EuHAsO4 [P2/c]
functional: DFT-r2SCAN
mean net atomic charge of Eu from Bader analysis: 1.69 e
mean net atomic charge of H from Bader analysis: 0.63 e
mean net atomic charge of As from Bader analysis: 2.78 e
mean net atomic charge of O from Bader analysis: -1.28 e

C16H13NO4S [#2]
functional: r2SCAN+rVV10
mean net atomic charge of C from Bader analysis: 0.13 e
mean net atomic charge of H from Bader analysis: 0.11 e
mean net atomic charge of O from Bader analysis: -1.29 e
mean net atomic charge of N from Bader analysis: -1.44 e
mean net atomic charge of S from Bader analysis: 3.14 e

Ti6TaPt5 [P2/m]
functional: DFT-r2SCAN
mean net atomic charge of Ti from Bader analysis: 1.40 e
mean net atomic charge of Ta from Bader analysis: -0.16 e
mean net atomic charge of Pt from Bader analysis: -1.65 e

WIr [#123]
functional: DFT-r2SCAN
mean net atomic charge of W from Bader analysis: 0.91 e
mean net atomic charge of Ir from Bader analysis: -0.91 e

Sc2V2Ge2C [#139]
functional: DFT-r2SCAN
mean net atomic charge of Sc from Bader analysis: 1.56 e
mean net atomic charge of V from Bader analysis: 1.09 e
mean net atomic charge of Ge from Bader analysis: -1.68 e
mean net atomic charge of C from Bader analysis: -1.93 e

Y4PTeS2 [#10]
functional: DFT-r2SCAN
mean net atomic charge of Y from Bader analysis: 1.73 e
mean net atomic charge of P from Bader analysis: -2.08 e
mean net atomic charge of Te from Bader analysis: -1.44 e
mean net atomic charge of S from Bader analysis: -1.71 e

FeCoP2 [#26]
functional: DFT-r2SCAN
mean net atomic charge of Fe from Bader analysis: 0.37 e
mean net atomic charge of Co from Bader analysis: 0.22 e
mean net atomic charge of P from Bader analysis: -0.30 e

Zr4Ir3Pt [Pm]
functional: DFT-r2SCAN
mean net atomic charge of Zr from Bader analysis: 1.73 e
mean net atomic charge of Ir from Bader analysis: -1.75 e
mean net atomic charge of Pt from Bader analysis: -1.65 e

CuAuF5 [#2]
functional: DFT-r2SCAN
mean net atomic charge of Cu from Bader analysis: 1.51 e
mean net atomic charge of Au from Bader analysis: 1.54 e
mean net atomic charge of F from Bader analysis: -0.61 e

BaLaPdS3 [#63]
functional: r2SCAN+rVV10
mean net atomic charge of Ba from Bader analysis: 1.47 e
mean net atomic charge of La from Bader analysis: 1.85 e
mean net atomic charge of Pd from Bader analysis: 0.03 e
mean net atomic charge of S from Bader analysis: -1.12 e

LaMgSi2 [#141]
functional: DFT-r2SCAN
mean net atomic charge of La from Bader analysis: 1.41 e
mean net atomic charge of Mg from Bader analysis: 1.35 e
mean net atomic charge of Si from Bader analysis: -1.38 e

Ti5VIr6 [Immm]
functional: DFT-r2SCAN
mean net atomic charge of Ti from Bader analysis: 1.56 e
mean net atomic charge of V from Bader analysis: 1.06 e
mean net atomic charge of Ir from Bader analysis: -1.47 e